DFT results

## TiTa2Co9 in P4/mmm, at 10 GPa
DFT (PBEsol) results
calculated band-gap energy: 0.00 eV

## rhombohedral barium titanate, (0001)-plane biaxial strain: +3%
WC results
calculated band-gap energy: 2.43 eV
observed: unstrained BaTiO3 (P4mm): band gap 3.25 eV

## ScIn$_{3}$O$_{6}$ in R3, #146, (0001)-plane biaxial strain: +1.6%
PBE0 results
calculated band-gap energy: 4.05 eV

## ordered Bi$_{2}$S$_{0.5}$Se$_{2.5}$, sheet
PBE0@PBE results
calculated band-gap energy: 2.09 eV